Computed values

1. bare Co(0001) surface, ordered monolayer of the thiol C18H38S (R-SH → RS* + ½ H2, R = octadecyl), 4.76 molecules/nm², 1 per cell: BEEF-vdW on rev-vdW-DF2 geometries (remark: not checked against measurements; uncertain by about 0.2 μB) coating-induced spin moment change of the ferromagnetic slab -0.5 μB per molecule
2. 4H-SiC, P replacing C complexed with a C-site vacancy (P_C–V_C), h and k C sites, moment 1 μB for q = +2 and 0 μB for q = +1, metastable structure for q = +2: HISS (remark: such values missed their lab check) free-to-bound emission linewidth at 0 K (electron capture in charge state +2) 0.41 eV, free-to-bound emission linewidth at 0 K (hole capture in charge state +1) 0.43 eV
3. (110) face of GaP with no preadsorbed species, etch step *GaCl2 + Cl2(g) → *GaCl2-Cl + Cl (on 1 P), where Cl is shared with Ga (Cl2 splitting its Cl-Cl bond; once the site has reacted with 2 Cl2), lateral cell size: 1.25 nm²: transition-state theory on r2SCAN+rVV10 (remark: not checked against measurements; a barrierless path may exist; a higher saddle may lie on the way; a lower path may exist; the molecule first splits at other atoms; the saddle covers only a later part of the step) decadic logarithm of the rate coefficient in s⁻¹ for passage over the barrier from the path's initial configuration at 25 °C 6.5, decadic logarithm of the rate coefficient in s⁻¹ for passage over the barrier from the path's initial configuration at 250 °C 9.1, decadic logarithm of the rate coefficient in s⁻¹ for passage over the barrier from the path's initial configuration at 600 °C 10.5
4. the reaction CH2C(O)CHC(CH2)O* + O* → CH2C(O)CHC(CH)O* + OH* on Pt(111): harmonic transition-state theory on r2SCAN+rVV10//rev-vdW-DF2 (remark: the same calculation in rev-vdW-DF2 missed its lab check on barriers) log10 of the forward rate constant in s⁻¹ at 200 °C, per site at unit coverages -4.1, log10 of the forward rate constant in s⁻¹ at 300 °C, per site at unit coverages -1.1, log10 of the forward rate constant in s⁻¹ at 400 °C, per site at unit coverages 1.0, log10 of the site-normalized backward rate constant in s⁻¹ at unit coverages, 300 °C 0.8
5. amorphous SiO2 with 4.1 OH per nm², band of the Si-O stretch of OH bonded to Si (mixed with the antisymmetric Si-O stretch of OH bonded to Si; bend of OH bonded to Si; the higher in wavenumber of 2 such; one mode per cell), 1.5 nm² cell: r2SCAN+rVV10 (remark: not checked against measurements; one small patch, and a learned potential made the glass) IR band intensity per simulation cell (electric field along the surface normal) 7.2 km/mol
6. a-In–Ga–Zn–O with cation ratio In:Ga:Zn = 3:1:1, O atom (bonded to 2 In and 1 Ga; to 1 In and 1 Ga without the defect; 3.54 Å from the defect) at an O vacancy holding two H (charge 0; as two H on metals; the missing O was bonded to 1 In and 2 Ga; nearest metals Ga at 2.0 Å, Ga at 2.2 Å, In at 2.7 Å, In at 3.4 Å and In at 3.6 Å): LAK on r2SCAN geometries (remark: such values missed their lab check; a learned potential made the glass) NQCC C_Q for ¹⁷O 5.27 MHz
7. Ga2 O3 in R-3c, #167, corundum structure, uniaxial tension along [2-1-10], all other stress components relaxed: RPBE (remark: past the first instability in r2SCAN) σ_true at 11.2% tensile strain 17.4 GPa, σ_true at 11.9% tensile strain 16.9 GPa, σ_true at 12.5% tensile strain 15.9 GPa
8. monoclinic HfO2, La replacing Hf complexed with Nb replacing Hf (La_Hf–Nb_Hf), charge -1, spin 1/2, about C1 symmetry, nucleus: Nb with 7 O at 1.97 to 2.27 Å, part of the defect and with the most spin: HSE06 (remark: transition-metal guests' couplings missed their lab check; the orbital term is left out, and may be large) anisotropic hyperfine constant b of ⁹³Nb (A∥ = a + 2b) -101 MHz
9. gas-phase dissociation NiMe2(cod) → NiMe(cod) + CH3, cod: 1,5-cyclooctadiene: ωB97M-V//ωB97X-D3(BJ) (remark: not checked against measurements) BDE at 0 K 1.73 eV
10. Ga_As near the interface of pseudomorphic In0.5Ga0.5As on InP(001), 1.0 Å deep in In0.5Ga0.5As from interface 1, site coordinated by 1 Ga and 3 In: r2SCAN (remark: one site in one model; not converged with the cell's size; the same calculation in HSE06 missed its lab check) effective electron correlation energy, U_eff, of the defect in charge state 0 0.45 eV, effective electron correlation energy, U_eff, of the defect in charge state -1 0.42 eV
11. InF3(01-12), ligand transfer F* + HCOOH → HCOO* + HF, which hands HCOO to a top In atom (originally bonded to 6 F), in-plane supercell area: 1.17 nm2: HSE06-D3(BJ)//r2SCAN+rVV10 (remark: r2SCAN+rVV10 missed its lab check on barriers; a lower path may exist; the barrier may be largely the molecule's release from another site) barrier height measured from the adsorbed state 1.16 eV, ETS − E_separated reactants 0.03 eV, Ea,rev (from the adsorbed products) 0.30 eV
12. bare Ni(111) surface, ordered monolayer of the carboxylic acid C9H18O2 (R-COOH → RCOO* + ½ H2, R = octyl), 3.85 molecules/nm², 1 per cell: rev-vdW-DF2 (remark: not checked against measurements) SAM formation energy per molecule vs the unfunctionalized surface and gas-phase precursor (negative if exothermic) -1.47 eV, area-normalized reaction energy with respect to the uncoated substrate and the vapor (negative values favorable) -5.6 eV/nm², WF of the uncoated surface 5.37 eV
13. wurtzite AlN in P63mc, Ni on Al's site, charge -1, spin 1, about Cs symmetry, nucleus: N with 3 Al at 1.83 to 1.86 Å and 1 Ni at 2.01 Å, 2.01 Å from the atom with the most spin, mean of 2 alike: r2SCAN on HSE06 geometries quadrupolar coupling constant CQ for nitrogen-14 0.70 MHz, spin density integrated over the atom's Voronoi cell 0.079 electrons
14. the first intermediate in the aqueous cleavage of the Al-P bond of AlCl2(H2O)-PH2 (a cluster model of AlP) by HCl, 3 further explicit waters, etchant at 1 mol/L, its parts already together, a path on which the metal first binds the new group; at this point: with the bond whole and no new group other than water on the metal: B3LYP-D4/C-PCM aluminum–phosphorus separation along the bond to the leaving group 2.549 Å
15. aqueous [Ce(C5HF6O2)(H2O)6]²⁺, square antiprismatic, doublet, ligand bound by 2 carbonyl O; ligand, in any protonation state: hexafluoroacetylacetonate: B3LYP-D4/C-PCM with no outer waters distance from the most positive H to its bonded O atom 0.971 Å, zero-point energy 540.8 kJ/mol, cerium coordination number (CN) 8
16. the reaction Cu(hfac)(vtms)* + H* → Cu(vtms)* + Hhfac* on Al/Cu-terminated θ-CuAl2(101), Hhfac: hexafluoroacetylacetone (enol), hfac: hexafluoroacetylacetonate, vtms: vinyltrimethylsilane, SiC5H12: harmonic transition-state theory on r2SCAN+rVV10//rev-vdW-DF2 (remark: the same calculation in rev-vdW-DF2 missed its lab check on barriers; only an estimate, as no saddle converged) log10 of the forward rate constant in s⁻¹ at 200 °C, per site at unit coverages 1.1, log10 of the forward rate constant in s⁻¹ at 300 °C, per site at unit coverages 3.3, log10 of the forward rate constant in s⁻¹ at 400 °C, per site at unit coverages 4.8, log10 of the site-normalized backward rate constant in s⁻¹ at unit coverages, 300 °C 0.3
17. Ga1 In1 O4 Zn1 in P2/m, #10, W replacing In complexed with interstitial O (W_In–O_i), cation-ordered model, 6-fold O-coordinated In site, mean neighbour distance 2.19 Å, spin moment 1 μB at charge +2 and 0 μB at charge +1, higher-energy local minimum at charge +2: HSE06 (remark: one charge is never the lowest (negative U)) transition level ε(+2/+1) measured from the VBM 0.51 eV, transition level ε(+2/+1) measured down from the CBM 2.51 eV
18. α-Al2O3, Ga replacing Al complexed with Cu in an interstitial position (Ga_Al–Cu_i), charge 0, spin 1/2, about C3 symmetry, nucleus: Ga with 3 O at 1.91 to 1.92 Å and 1 Cu at 2.10 Å, part of the defect and with the most spin: DD-PBE0 on HSE06 geometries (remark: this charge is never the stable one) ⁶⁹Ga quadrupolar coupling constant CQ -52.9 MHz, spin density integrated over the atom's Voronoi cell 0.345 electrons
19. a-In–Ga–Zn–O with cation ratio In:Ga:Zn = 1:3:6, O atom (bonded to 2 In and 1 Ga; 3.42 Å from the defect) at an O vacancy (charge +2; the missing O was bonded to 2 Ga and 1 Zn; nearest metals Ga at 2.0 Å, Zn at 2.5 Å, Zn at 3.1 Å, Ga at 3.2 Å and Zn at 3.4 Å): LAK on r2SCAN geometries (remark: such values missed their lab check; a learned potential made the glass; includes a lasting rearrangement of the glass) NQCC C_Q for ¹⁷O 2.89 MHz
20. Al3Hf in I4/mmm, free-standing 0.97 nm diameter [110] nanowire, D022 structure, 24 atoms per repeat, as Al18Hf6: r2SCAN (remark: this method missed its lab check on elements' work functions) Φ 4.02 eV
21. elementary step H2* → 2H* on Ir(111) in the presence of 2.9 PF3* per nm², periodic surface cell of 1.03 square nanometres: harmonic transition-state theory on optB88-vdW//rev-vdW-DF2 (remark: the same calculation in rev-vdW-DF2 missed its lab check on clean surfaces' barriers; a stray imaginary mode, so a lower structure may lie near; the saddle is mainly another motion than the bond's breaking) log10 of the forward rate constant in s⁻¹ at 200 °C 10.4, log10 of the forward rate constant in s⁻¹ at 300 °C 10.7, log10 of the forward rate constant in s⁻¹ at 400 °C 10.9, log10 of the site-normalized backward rate constant in s⁻¹ at unit coverages, 300 °C 6.6, log10(reaction probability per collision from the gas) at 300 °C, site blocking by the layer ignored -0.6
22. bare Mo(110), N atom (bonded to 2 C and Mo, and to Mo of the surface; one of 2 alike) of intact adsorbed Mo(NtBu)2(NMe2)2, coverage 0.65 per nm²: RPBE ΔSCF on r2SCAN+rVV10 geometries (remark: not checked against measurements; at best metastable, as a reacted form is lower) core-level N 1s binding-energy shift (relative to N bonded to 2 C and Mo in gaseous Mo(NtBu)2(NMe2)2, after adding the adsorbate-free surface's work function) 0.02 eV
23. Si3 Ti5 in P63/mcm, #193, In replacing Si (In_Si): r2SCAN (remark: not checked against measurements) defect formation energy of dissolved In, chemical potentials fixed by bulk In and bulk Si 2.24 eV
24. Al1 Os1 in Pm-3m, #221, Hf replacing Al (Hf_Al), rich limits from the elemental reference phases or the onset of spontaneous vacancy formation, neglecting secondary compound phases: optB86b-vdW on r2SCAN geometries (remark: not checked against measurements) heat of solution of bulk hafnium at the Os-rich limit -1.19 eV, heat of solution of bulk hafnium at the Al-rich limit -0.45 eV
25. one adsorbed In atom on an Ag(100) substrate: r2SCAN+rVV10 dTS(ad–Ag), shortest, lowest-barrier hop 2.74 Å, Δz from the clean surface's topmost atom, at the saddle point of the hop with the lowest activation energy 2.24 Å, q_Bader at the saddle point of the easiest hop 0.37 e, abs(ms) of the adatom from Hirshfeld partitioning, saddle point of the lowest-barrier hop 0.00 μB
26. (2×2)-O_hcp/Ru(0001) at θ_O = 0.25, C atom (bonded to 3 H and Hf) of intact adsorbed Hf(MeCp)2Me(OMe), 0.57 nm⁻² coverage: RPBE ΔSCF on r2SCAN+rVV10 geometries (remark: its lab check passed, but had no case like this; at best metastable, as a reacted form is lower) C 1s core-level binding energy (CLBE, Fermi-level reference, aligned to one measured peak) 282.63 eV
27. Co at the Σ = 9 (221)[1-10] symmetric tilt grain boundary in fcc Rh, dopant on Rh site, 1.15 dopant atoms/nm²: PBEsol μ(Co solute) 1.54 μB
28. In and Lu co-doped wurtzite AlN (4.17% and 4.17% of cation sites, respectively), no applied stress, one quasirandom Al44In2Lu2N48 supercell, single-domain homogeneous reversal by way of the h-BN-type structure: r2SCAN (remark: not checked against measurements) polarization switching barrier 243.8 meV per formula unit, energy difference between the reversed and initial states at fixed dopant positions 2.1 meV per formula unit, half the switched polarization along c 130.2 μC/cm2
29. diamond cubic Si in Fd-3m, Ir on Si's site, net spin 0 μB at charge +1 and 1 μB at charge 0: r2SCAN (remark: this method missed its lab check) transition level ε(+1/0) measured from the VBM 0.44 eV, transition level ε(+1/0) measured down from the CBM 0.34 eV; vs lab value: Si (Fd-3m): defect level below the conduction band 0.62 eV (for Ir, donor, substitutional, DLTS)
30. gas-phase dissociation VCl3(OSiMe3) → VCl2(OSiMe3) + Cl: B2GP-PLYP-D3(BJ)//ωB97X-D3(BJ) (remark: not checked against measurements) BDE at 0 K 3.41 eV
31. B2 Hf1 in P6/mmm, #191, vanadium diffusion by exchange with a vacancy, on the Hf sublattice, in a pair with one Hf vacancy: RPBE on r2SCAN geometries (remark: not checked against measurements; activation energies built on it missed their lab check) Em in the (001) plane 5.78 eV, Em (3D), upper bound 8.45 eV, peak energy of the highest impurity–vacancy exchange step, measured from the most strongly bound impurity–vacancy pair 5.10 eV
32. NH3* + F* -> NH2* + HF* step on the Si-terminated Mo5Si3(110) slab: harmonic transition-state theory on r2SCAN+rVV10//rev-vdW-DF2 (remark: the same calculation in rev-vdW-DF2 missed its lab check on barriers) log10 of the site-normalized backward rate constant in s⁻¹ at unit coverages, 300 °C 7.3